Si-O bond breaking by HF(aq) in SiO2 modeled as a Si(OH)2F-OSiH3 cluster, no further explicit waters, etchant at 1 mol/L, associative path by PBE0-D3(BJ)/SMD//B3LYP-D4 (remark: this method missed its lab check) => Gibbs energy of the reactant complex relative to the separated reactants (25 °C) 7.8 kJ/mol, Gibbs energy of the first transition state relative to the separated reactants (Si-F forms and H transfer, 25 °C) 92.6 kJ/mol, Gibbs energy of the first intermediate relative to the separated reactants (adduct, 25 °C) 7.1 kJ/mol, Gibbs energy of the second transition state relative to the separated reactants (H transfer, 25 °C) 91.8 kJ/mol, Gibbs energy of the second intermediate relative to the separated reactants (adduct, 25 °C) 27.2 kJ/mol, Gibbs energy of the product complex relative to the separated reactants (25 °C) -2.5 kJ/mol
NH4⁺-assisted cleavage by F⁻ of the Si–O bond in a Si(OSiH3)F2-OSiH3 cluster representing SiO2 in water, extra explicit H2O: 3, etchant: 1 mol/L, preassociated, mechanism: associative by ωB97M-V/C-PCM//B3LYP-D4 (remark: this method missed its lab check) => Gibbs energy of the reactant complex relative to the separated reactants (25 °C) 24.7 kJ/mol, Gibbs energy of the first intermediate relative to the separated reactants (adduct, 25 °C) -7.0 kJ/mol, Gibbs energy of the second transition state relative to the separated reactants (Si-O forms, 25 °C) 21.0 kJ/mol, Gibbs energy of the second intermediate relative to the separated reactants (adduct, 25 °C) 8.1 kJ/mol, Gibbs energy of the third transition state relative to the separated reactants (3 H transfers, 25 °C) 52.1 kJ/mol, Gibbs energy of the third intermediate relative to the separated reactants (adduct, 25 °C) 29.7 kJ/mol
the aqueous cleavage of the Ge-O bond of Ge(OH)3-OSi(OH)3 (a cluster model of SiGe's oxide) by OH⁻, 3 further explicit waters, etchant at 1 mol/L, associative path by ωB97M-V/SMD//B3LYP-D4 (remark: this method missed its lab check) => Gibbs energy of the reactant complex relative to the separated reactants (25 °C) -27.5 kJ/mol, Gibbs energy of the first transition state relative to the separated reactants (Ge-O forms and H transfer, 25 °C) -13.0 kJ/mol, Gibbs energy of the intermediate relative to the separated reactants (adduct, 25 °C) -38.0 kJ/mol, Gibbs energy of the second transition state relative to the separated reactants (Ge-O breaks, 25 °C) -6.6 kJ/mol, Gibbs energy of the product complex relative to the separated reactants (25 °C) -17.3 kJ/mol
the aqueous cleavage of the Si-O bond of Si(OH)3-OSiH3 (a cluster model of SiO2) by water, 4 further explicit waters, in pure water, associative path by ωB97M-V/C-PCM//B3LYP-D4 (remark: this method missed its lab check) => Gibbs energy of the reactant complex relative to the separated reactants (25 °C) 12.9 kJ/mol, Gibbs energy of the first transition state relative to the separated reactants (Si-O forms and 2 H transfers, 25 °C) 99.0 kJ/mol, Gibbs energy of the first intermediate relative to the separated reactants (adduct, 25 °C) 91.2 kJ/mol, Gibbs energy of the second intermediate relative to the separated reactants (adduct, 25 °C) 77.8 kJ/mol, Gibbs energy of the product complex relative to the separated reactants (25 °C) 31.7 kJ/mol
aqueous cleavage of the Si-O bond of Si(CH=CH2)(OH)2-OSiH3 (a cluster model of a low-k film or a silane's monolayer) by HF, 3 additional explicit water molecules, 1 M etchant, associative mechanism by ωB97M-V/C-PCM//B3LYP-D4 (remark: this method missed its lab check) => Gibbs energy of the reactant complex relative to the separated reactants (25 °C) 23.0 kJ/mol, Gibbs energy of the first transition state relative to the separated reactants (Si-F forms and 2 H transfers, 25 °C) 67.5 kJ/mol, Gibbs energy of the first intermediate relative to the separated reactants (adduct, 25 °C) 55.7 kJ/mol, Gibbs energy of the second intermediate relative to the separated reactants (adduct, 25 °C) 41.9 kJ/mol, Gibbs energy of the product complex relative to the separated reactants (25 °C) 9.8 kJ/mol